Computed values

[r2SCAN meta-GGA] N solute atom at the [001] symmetric tilt Σ5 (310) grain boundary in face-centred cubic Rh, lowest-energy site, one solute atom per 0.91 nm²: nearest Rh neighbor distance of the N solute = 1.96 angstrom, q_Bader of the N solute = -0.85 e, Voronoi atomic volume of segregated N = 9.8 Å3